r²SCAN+rVV10 run on wurtzite-structure GaN containing 4.17 at.% zinc and 4.17 at.% silicon relative to total cations, stress-free, one Ga₄₄Zn₂Si₂N₄₈ SQS, most favourable unconstrained ferroelectric reversal path identified in a cell of 48 f.u. (remark: not checked against measurements) finished: switching barrier = 120.9 meV per formula unit
r2SCAN run on polar orthorhombic (Pca21) Hf0.5Zr0.5O2 with Bi on 18.8% of the cation sites and compensating vacancies on 4.69% of the O sites, stress-free, one quasi-random Hf13Zr13Bi6O61 cell, uniform polarization reversal with the polar and spacer layers swapping roles (remark: not checked against measurements; includes an atom's hop to another site) finished: switching barrier = 47.8 meV per formula unit, energy of the reversed state relative to the start, with the dopants left in place = 40.0 meV per formula unit, spontaneous polarization (half the charge switched along c) = 37.1 μC/cm²
LDA run on Mg-doped polar orthorhombic HfO₂ (Pca2₁) with Mg on 3.12% of cation sites and charge-compensating vacancies on 1.56% of O sites, (111) film, +2% biaxial strain, one Hf₃₁MgO₆₃ SQS, lowest-barrier unconstrained switching path found, 32 f.u. (remark: not checked against measurements; the path passes a structure below both polar states) finished: switching barrier = 25.8 meV per formula unit
HSE06 on r²SCAN+rVV10 geometries run on Ti-doped wurtzite Al₀.₇₅Sc₀.₂₅N with Ti on 12.5% of cation sites and charge-compensating vacancies on 4.17% of cation sites, stress-free, one Al₂₈Sc₁₂Ti₆N₄₈ SQS, most favourable unconstrained ferroelectric reversal path identified in a cell of 48 f.u. (remark: not checked against measurements; the saddle is unconfirmed) finished: switching barrier = 23.8 meV per formula unit
LDA run on charge-compensated Gd/Si co-doped polar orthorhombic ZrO₂ (Pca2_1) with Gd on 6.25% and Si on 3.12% of cation sites and vacancies on 1.56% of O sites, stress-free, one Zr₂₉Gd₂SiO₆₃ SQS, homogeneous ferroelectric reversal, oxygen shifting across the cation planes via the Pbcm phase (remark: not checked against measurements) finished: switching barrier = 117.0 meV per formula unit, energy of the reversed state relative to the start, with the dopants left in place = 11.5 meV per formula unit, spontaneous polarization (half the charge switched along c) = 72.1 μC/cm²
LDA run on Bi-doped polar orthorhombic ZrO₂ (Pca2₁) with Bi on 6.25% of cation sites and charge-compensating vacancies on 1.56% of O sites, stress-free, one Zr₃₀Bi₂O₆₃ SQS, most favourable unconstrained ferroelectric reversal path identified in a cell of 32 f.u. (remark: not checked against measurements) finished: switching barrier = 29.8 meV per formula unit
r²SCAN+rVV10 run on Al-doped polar orthorhombic HfO₂ (Pca2₁) with Al on 6.25% of cation sites and charge-compensating vacancies on 1.56% of O sites, (111) film, 0% biaxial strain, one Hf₃₀Al₂O₆₃ SQS, lowest-barrier unconstrained switching path found, 32 f.u. (remark: not checked against measurements) finished: switching barrier = 44.3 meV per formula unit
HSE06 on r²SCAN+rVV10 geometries run on polar orthorhombic (Pca21) ZrO2 with Co on 3.12% of the cation sites and compensating vacancies on 1.56% of the O sites, stress-free, one quasi-random Zr31CoO63 cell, lowest unconstrained path found for polarization reversal in 32 formula units (remark: not checked against measurements) finished: switching barrier = 28.6 meV per formula unit